Computed values

- hexagonal ordered Hg0.5Zn0.5S (No. 186): PBE+D3(BJ) lowest Γ-point phonon frequency excluding acoustic modes (imaginary reported as negative) 23.08 cm⁻¹
- SnGe2Se2Te (P-3m1): SevenNet-l3i5 (machine-learned potential) lowest Γ-point phonon frequency excluding acoustic modes (imaginary reported as negative) -75.77 cm⁻¹
- trigonal ordered Sn3.5Ge1.5C (No. 156): MACE-MPA-0 (machine-learned potential) lowest Γ-point phonon frequency excluding acoustic modes (imaginary reported as negative) -211.6 cm⁻¹
- B2NP (P3m1), +1% biaxial strain in the (11-20) plane: GFN1-xTB (tight binding) lowest Γ-point phonon frequency excluding acoustic modes (imaginary reported as negative) 270.1 cm⁻¹
- trigonal ordered MoS0.5SeTe0.5 (No. 156): PBE+D3(BJ) lowest Γ-point phonon frequency excluding acoustic modes (imaginary reported as negative) 31.26 cm⁻¹
- hexagonal Gd2O3 (P-3m1), -3% uniaxial strain along [1-100]: rigid-ion Morse (force field) lowest Γ-point phonon frequency excluding acoustic modes (imaginary reported as negative) 87.24 cm⁻¹
- rhombohedral Al2O3 (No. 148), -4.5% (0001) biaxial strain, out-of-plane dimension fixed: PBE lowest Γ-point phonon frequency excluding acoustic modes (imaginary reported as negative) 287.6 cm⁻¹, direction-averaged optical dielectric constant 3.066, directionally averaged long-wavelength refractive index 1.751, n_e − n_o -0.015; vs measured: unstrained Al2O3 (R-3c): electronic permittivity 3.1 (single crystal, 300 K); unstrained Al2O3 (corundum, R-3c): refractive index 1.76 (average value); unstrained Al2O3 (phase not stated): size of the birefringence 0.008
- rutile SnO2 (P42/mnm), +1% uniaxial strain along [001]: rigid-ion Morse (force field) lowest Γ-point phonon frequency excluding acoustic modes (imaginary reported as negative) 171.5 cm⁻¹